compound & space group & system & theory & remark & result \\
\hline
rutile SnO2 & P42/mnm & Os on Sn's site, charge +1, spin 3/2, about D2h symmetry & HSE06 hybrid DFT & - & total net spin on oxygen atoms 0.82 electrons; total net spin on osmium atoms 2.12 electrons; total net spin on tin atoms 0.06 electrons \\
m-zirconium dioxide & - & defect pair of a Si-for-Zr substitution and a Ta-for-Zr substitution (Si$_{\mathrm{Zr}}$–Ta$_{\mathrm{Zr}}$), q = 0, S = 1/2, approximately C1 symmetry & HSE06 hybrid DFT & this charge is never the stable one & total net spin on oxygen atoms 0.34 electrons; total net spin on silicon atoms 0.61 electrons; total net spin on tantalum atoms 0.01 electrons; total net spin on zirconium atoms 0.04 electrons \\